Calculated properties

Q: What does transition-state theory on r2SCAN+rVV10 give for the reaction O-H* + HfCp2Cl2 → O-Hf(C5H5)Cl2* + CpH (with further changes of bonds; HfCp2Cl2 = dichlorobis(cyclopentadienyl)hafnium) on amorphous TiO2 film surface with an areal OH density of 4.1/nm² (1.46 nm² cell, gas at 10 Pa) (remark: this method missed its lab check on sticking probabilities; one patch of a glass that a learned potential made; with estimated vibrations)?
A: The log10 of the prefactor of the reaction from the adsorbed state in s⁻¹ (250 °C) is 12.6 and the log10 of the rate constant of the reaction from the adsorbed state in s⁻¹ (250 °C) is 6.1.

Q: What does transition-state theory on r2SCAN+rVV10 give for the reaction HfCp(NMe2)3 → Hf(C5H5)(NMe2)2* + NMe2* (HfCp(NMe2)3 = (cyclopentadienyl)tris(dimethylamido)hafnium) at a full inhibitor layer of pivalic acid (bound by tBuCOOH → C5H9O2* + ½ H2; 3.4 per nm²) on bare Cu(111) (1.48 nm² cell, gas at 10 Pa) (remark: not checked against measurements; a structure isn't fully relaxed; from a constrained structure, not a true saddle; the inhibitors move aside, over an unknown barrier; with estimated vibrations)?
A: The log10 of the prefactor of the reaction from the adsorbed state in s⁻¹ (250 °C) is 9.8 and the log10 of the rate constant of the reaction from the adsorbed state in s⁻¹ (250 °C) is -25.9.

Q: What does transition-state theory on r2SCAN+rVV10 give for the reaction [C6H17N2Si]* + Ru(EtCp)2 → EtCp* + [C6H17N2Si]Ru(EtCp)* (Ru(EtCp)2 = bis(ethylcyclopentadienyl)ruthenium) at a full inhibitor layer of bis(dimethylamino)dimethylsilane (bound by SiMe2(NMe2)2 → SiC6H17N2* + ½ H2; 2.0 per nm²) on bare Mo(110) (1.54 nm² cell, gas at 10 Pa) (remark: not checked against measurements; from a constrained structure, not a true saddle; with estimated vibrations)?
A: The log10 of the prefactor of the reaction from the adsorbed state in s⁻¹ (250 °C) is 12.9 and the log10 of the rate constant of the reaction from the adsorbed state in s⁻¹ (250 °C) is -35.8.

Q: What does transition-state theory on r2SCAN+rVV10 give for the reaction Ru(tmm)(CO)3 → Ru(tmm)(CO)3* (between the inhibitors; Ru(tmm)(CO)3 = tricarbonyl(trimethylenemethane)ruthenium) at a full inhibitor layer of 1,2,4-triazole (bound by triazole → C2H3N3*; 3.8 per nm²), less one molecule per cell, on Ru (0001), bare (1.57 nm² cell, gas at 10 Pa) (remark: not checked against measurements; from a constrained structure, not a true saddle; the inhibitors move aside, over an unknown barrier; the top may be a constrained point on the way into the layer; with estimated vibrations)?
A: The log10 of the prefactor of the reaction from the adsorbed state in s⁻¹ (250 °C) is 12.8 and the log10 of the rate constant of the reaction from the adsorbed state in s⁻¹ (250 °C) is 12.1.

Task: estimate the transition-state theory on r2SCAN+rVV10 result for the reaction O-[C3H9Si]* + MoOCl4 → O-MoOCl3* + [C3H9Si]Cl at a full inhibitor layer of (dimethylamino)trimethylsilane (bound by SiMe3(NMe2) + H* → SiC3H9* + C2H7N; 2.7 per nm²), less one molecule per cell, on amorphous Al2O3 with 7.2 OH per nm² (1.11 nm² cell, gas at 10 Pa) (remark: not checked against measurements; one patch of a glass that a learned potential made; the slab has a lower form; with estimated vibrations).
Answer: log10 of the prefactor of the reaction from the adsorbed state in s⁻¹ (400 °C) 12.2 and log10 of the rate constant of the reaction from the adsorbed state in s⁻¹ (400 °C) 4.8

Task: estimate the transition-state theory on r2SCAN+rVV10 result for the reaction [C4H12NSi]* + Ru(tmm)(CO)3 → [C4H12NSi]Ru(tmm)(CO)2* + CO (Ru(tmm)(CO)3 = tricarbonyl(trimethylenemethane)ruthenium) at a full inhibitor layer of bis(dimethylamino)dimethylsilane (bound by SiMe2(NMe2)2 + H* → SiC4H12N* + C2H7N; 3.1 per nm²), less one molecule per cell, on amorphous Ta2O5 film surface with an areal OH density of 4.7/nm² (1.27 nm² cell, gas at 10 Pa) (remark: not checked against measurements; an unconfirmed saddle; one patch of a glass that a learned potential made; the slab has a lower form; with estimated vibrations).
Answer: log10 of the prefactor of the reaction from the adsorbed state in s⁻¹ (250 °C) 12.9 and log10 of the rate constant of the reaction from the adsorbed state in s⁻¹ (250 °C) -5.2

Q: What does transition-state theory on r2SCAN+rVV10 give for the reaction N-[C4H8O]* + Ru(EtCp)(dmpd) → N-Ru(EtCp)* + [C4H8O]dmpd* (Ru(EtCp)(dmpd) = (2,4-dimethylpentadienyl)(ethylcyclopentadienyl)ruthenium) at a full inhibitor layer of butanal (bound by butanal → C4H8O*; 0.9 per nm²) on amorphous Si3N4 with 4.3 NH2 and 4.3 NH per nm² (1.16 nm² cell, gas at 10 Pa) (remark: not checked against measurements; crowded by its periodic images; from a constrained structure, not a true saddle; its edge-sharing tetrahedra may be unusually reactive; one patch of a glass that a learned potential made; the slab has a lower form; with estimated vibrations)?
A: The log10 of the prefactor of the reaction from the adsorbed state in s⁻¹ (250 °C) is 14.3 and the log10 of the rate constant of the reaction from the adsorbed state in s⁻¹ (250 °C) is -48.2.

Task: estimate the transition-state theory on r2SCAN+rVV10 result for the reaction [I]* + Hf(NMe2)4 → NMe2* + [I]Hf(NMe2)3 (Hf(NMe2)4 = tetrakis(dimethylamido)hafnium) at a full inhibitor layer of iodoethane (bound by EtI → C2H5* + I*; 1.7 per nm²) on amorphous HfO2 film surface with an areal OH density of 6.7/nm² (1.19 nm² cell, gas at 10 Pa) (remark: not checked against measurements; crowded by its periodic images; from a constrained structure, not a true saddle; one patch of a glass that a learned potential made; the constraint may raise the top; with estimated vibrations).
Answer: log10 of the prefactor of the reaction from the adsorbed state in s⁻¹ (250 °C) 13.1 and log10 of the rate constant of the reaction from the adsorbed state in s⁻¹ (250 °C) 8.0

Q: What does transition-state theory on r2SCAN+rVV10 give for the reaction [C4H7O]* + Hf(NMe2)4 → NMe2* + [C4H7O]Hf(NMe2)3* (Hf(NMe2)4 = tetrakis(dimethylamido)hafnium) at a full inhibitor layer of butanal (bound by butanal → C4H7O* + ½ H2; 4.0 per nm²), less one molecule per cell, on W (110), bare (1.48 nm² cell, gas at 10 Pa) (remark: not checked against measurements; with estimated vibrations)?
A: The log10 of the prefactor of the reaction from the adsorbed state in s⁻¹ (250 °C) is 8.5 and the log10 of the rate constant of the reaction from the adsorbed state in s⁻¹ (250 °C) is -3.5.

Q: What does transition-state theory on r2SCAN+rVV10 give for the reaction [C6H4N3]* + HfCl4 → Cl* + [C6H4N3]HfCl3 at a full inhibitor layer of benzotriazole (bound by benzotriazole + OH* → C6H4N3* + H2O; 2.1 per nm²), less one molecule per cell, on amorphous SiO2 with 4.1 OH per nm² (1.45 nm² cell, gas at 10 Pa) (remark: not checked against measurements; an unconfirmed saddle; one patch of a glass that a learned potential made; the reference layer relaxed to a lower form; the slab has a lower form; with estimated vibrations)?
A: The log10 of the prefactor of the reaction from the adsorbed state in s⁻¹ (250 °C) is 13.1 and the log10 of the rate constant of the reaction from the adsorbed state in s⁻¹ (250 °C) is -3.6.

Task: estimate the transition-state theory on r2SCAN+rVV10 result for the reaction [C5H4N]* + Mo(NtBu)2(NMe2)2 → NMe2* + [C5H4N]Mo(NtBu)2(NMe2)* (Mo(NtBu)2(NMe2)2 = bis(tert-butylimido)bis(dimethylamido)molybdenum) at a full inhibitor layer of pyridine (bound by pyridine → C5H4N* + ½ H2; 4.5 per nm²) on bare TiN(100) (1.78 nm² cell, gas at 10 Pa) (remark: not checked against measurements; from a constrained structure, not a true saddle; with estimated vibrations).
Answer: log10 of the prefactor of the reaction from the adsorbed state in s⁻¹ (250 °C) 8.6 and log10 of the rate constant of the reaction from the adsorbed state in s⁻¹ (250 °C) -40.6

Q: What does transition-state theory on r2SCAN+rVV10 give for the reaction SiMe3(NMe2) → C5H14NSi* + H* (by C-H scission; SiMe3(NMe2) = (dimethylamino)trimethylsilane) on amorphous-like RuO2 layer on Ru(0001) with 3.8 surface OH per nm² (modelling Ru's native oxide) (1.57 nm² cell, gas at 10 Pa) (remark: this method missed its lab check on sticking probabilities; includes a change of the surface's moments; includes a rearrangement of the surface; one patch of a glass that a learned potential made; with estimated vibrations)?
A: The log10 of the prefactor of the reaction from the adsorbed state in s⁻¹ (250 °C) is 14.9 and the log10 of the rate constant of the reaction from the adsorbed state in s⁻¹ (250 °C) is 2.1.

Task: estimate the transition-state theory on r2SCAN+rVV10 result for the reaction OH* + H2 → H* + H2O on wurtzite CoO(0001) with 5.7 bridging OH per nm² (a model of cobalt's native oxide) (1.40 nm² cell, gas at 10 Pa) (remark: this method missed its lab check on barriers; with estimated vibrations).
Answer: log10 of the prefactor of the reaction from the adsorbed state in s⁻¹ (250 °C) 12.0 and log10 of the rate constant of the reaction from the adsorbed state in s⁻¹ (250 °C) 8.2

Q: What does transition-state theory on r2SCAN+rVV10 give for the reaction O-[C3H9Si]* + HfCl4 → O-HfCl3* + [C3H9Si]Cl at a full inhibitor layer of (dimethylamino)trimethylsilane (bound by SiMe3(NMe2) + H* → SiC3H9* + C2H7N; 2.7 per nm²) on amorphous WO3 surface bearing 4.1 OH groups per square nanometer, a model of the native oxide on W metal (1.46 nm² cell, gas at 10 Pa) (remark: not checked against measurements; from a constrained structure, not a true saddle; one patch of a glass that a learned potential made; with estimated vibrations)?
A: The log10 of the prefactor of the reaction from the adsorbed state in s⁻¹ (250 °C) is 11.8 and the log10 of the rate constant of the reaction from the adsorbed state in s⁻¹ (250 °C) is -7.0.

Q: What does transition-state theory on r2SCAN+rVV10 give for the reaction Hf(NMe2)4 → Hf(NMe2)3* + NMe2* (Hf(NMe2)4 = tetrakis(dimethylamido)hafnium) at a full inhibitor layer of acetylacetone (enol) (bound by Hacac → C5H7O2* + ½ H2; 2.7 per nm²), less one molecule per cell, on Co (0001), bare (1.47 nm² cell, gas at 10 Pa) (remark: not checked against measurements; an unconfirmed saddle; the inhibitors move aside, over an unknown barrier; with estimated vibrations)?
A: The log10 of the prefactor of the reaction from the adsorbed state in s⁻¹ (250 °C) is 13.1 and the log10 of the rate constant of the reaction from the adsorbed state in s⁻¹ (250 °C) is 10.0.